{"formula": "spinel CdIn2O4", "sg": "Fd-3m", "xc": "DFT-PBEsol", "frequency of the lowest Γ-point optical mode (negative values denote imaginary frequencies) [cm⁻¹]": 82.32, "direction-averaged lattice contribution to the thermal conductivity at 300 K [W/(m K)]": 15.21, "isotopically pure lattice thermal conductivity κ_pure at 300 K, averaged over x, y and z [W/(m K)]": 15.33}
{"formula": "ZnAu2Sn", "sg": "Fm-3m", "xc": "hybrid DFT (HSE06)", "frequency of the lowest Γ-point optical mode (negative values denote imaginary frequencies) [cm⁻¹]": 57.08}
{"formula": "Pt6GaSb", "sg": "Fm-3m, cubic", "xc": "PET-OMat-S (machine-learned potential)", "frequency of the lowest Γ-point optical mode (negative values denote imaginary frequencies) [cm⁻¹]": -47.31}
{"formula": "Hg2Zn4SeTe5", "sg": "P3m1, trigonal", "xc": "DFT (r2SCAN)", "frequency of the lowest Γ-point optical mode (negative values denote imaginary frequencies) [cm⁻¹]": 18.08}
{"formula": "Mg2Hg2ZnTe5", "sg": "R3m, rhombohedral", "xc": "PET-OMat-S (machine-learned potential)", "frequency of the lowest Γ-point optical mode (negative values denote imaginary frequencies) [cm⁻¹]": 16.24, "direction-averaged lattice contribution to the thermal conductivity at 300 K [W/(m K)]": 1.663, "300 K lattice thermal conductivity (LTC) transverse to the c axis [W/(m K)]": 1.913, "lattice contribution to the c-axis thermal conductivity at 300 K [W/(m K)]": 1.162, "isotopically pure lattice thermal conductivity κ_pure at 300 K, averaged over x, y and z [W/(m K)]": 1.677}
{"formula": "Ba2Au3Ga", "sg": "Pmm2, orthorhombic", "xc": "DFT (r2SCAN)", "frequency of the lowest Γ-point optical mode (negative values denote imaginary frequencies) [cm⁻¹]": 48.07}
{"formula": "Hf2GaAs3", "sg": "P-4m2, tetragonal", "xc": "SevenNet-0 (machine-learned potential)", "frequency of the lowest Γ-point optical mode (negative values denote imaginary frequencies) [cm⁻¹]": 47.04}
{"formula": "Ga2SiS", "sg": "I-42d, tetragonal", "xc": "r2SCAN+D4", "frequency of the lowest Γ-point optical mode (negative values denote imaginary frequencies) [cm⁻¹]": 84.92, "⟨ε∞⟩": 10.18, "orientationally averaged refractive index in the long-wavelength limit": 3.190}
{"formula": "CsAgLi2Sn2S4", "sg": "Cm", "xc": "MACE-MPA-0 (machine-learned potential)", "frequency of the lowest Γ-point optical mode (negative values denote imaginary frequencies) [cm⁻¹]": 27.73}
{"formula": "Hf2Ge", "sg": "I4/mcm, tetragonal", "case": "uniaxial strain ∥ [110]: -0.5%", "xc": "DFT-PBEsol", "frequency of the lowest Γ-point optical mode (negative values denote imaginary frequencies) [cm⁻¹]": 94.32}
{"formula": "Ti2HfSb", "sg": "P4/mmm, tetragonal", "xc": "MACE-MPA-0 (machine-learned potential)", "frequency of the lowest Γ-point optical mode (negative values denote imaginary frequencies) [cm⁻¹]": 97.17}
{"formula": "Zr2SSe2Te", "sg": "P3m1, trigonal", "xc": "r2SCAN+rVV10", "frequency of the lowest Γ-point optical mode (negative values denote imaginary frequencies) [cm⁻¹]": 24.88}
{"formula": "CaMnRhP2", "sg": "I-4m2, tetragonal", "case": "uniaxial strain ∥ [100]: -0.5%", "xc": "hybrid DFT (HSE06)", "frequency of the lowest Γ-point optical mode (negative values denote imaginary frequencies) [cm⁻¹]": 181.9}
{"formula": "LaThN2I", "sg": "P21/m, monoclinic", "case": "at 2 GPa", "xc": "MACE-MPA-0 (machine-learned potential)", "frequency of the lowest Γ-point optical mode (negative values denote imaginary frequencies) [cm⁻¹]": 40.49}
{"formula": "Zr4Ga3Si5", "sg": "Cm, monoclinic", "xc": "DFT-PBEsol", "frequency of the lowest Γ-point optical mode (negative values denote imaginary frequencies) [cm⁻¹]": 111.7}
{"formula": "Ge4SSeTe2", "sg": "R3m, rhombohedral", "xc": "rev-vdW-DF2", "frequency of the lowest Γ-point optical mode (negative values denote imaginary frequencies) [cm⁻¹]": 44.86}